Simulation summary

## monoclinic RhGeTe (space group P2_1, No. 4)
r²SCAN results
nearest neighbours (Rh–Ge): 2.44 Å
nearest neighbours (Rh–Te): 2.60 Å

## rhombohedral Sc8As3Te4Se (space group R-3m, No. 166)
r²SCAN results
permittivity at 633 nm (ε1): 4.6
permittivity at 633 nm (ε2): 7.2

## La2Ag3ZnIn4 (space group P-4m2)
r²SCAN results
formation energy: -0.41 eV/atom

## CaLaNi2P2 (space group P-3m1)
r²SCAN results
colour CIELAB (L*): 74
colour CIELAB (a*): -5
colour CIELAB (b*): 19
colour CIELAB (C*): 20

## rhombohedral OsLiF6 (space group R-3, No. 148)
r²SCAN results
mean Bader charge (Li): 0.93 e
mean Bader charge (Os): 2.79 e
mean Bader charge (F): -0.62 e

## Ba3Nb2MoO9 (space group P-3m1)
r2SCAN+U results
remark: metallic, and in good metals electrons carry most of the heat
bulk over shear modulus: 1.81
longitudinal sound speed: 6.67 km/s
transverse sound speed: 3.77 km/s
mean sound speed: 4.19 km/s
Debye temperature: 519 K
minimum lattice thermal conductivity: 1.4 W/(m K)

## MgBe2H6 (space group Ibam)
r²SCAN results
formation energy: -0.13 eV/atom

## trigonal Ag2YGdO4 (space group P-3m1, No. 164)
r²SCAN results
mean Bader charge (Ag): 0.48 e
mean Bader charge (Gd): 2.13 e
mean Bader charge (Y): 2.23 e
mean Bader charge (O): -1.33 e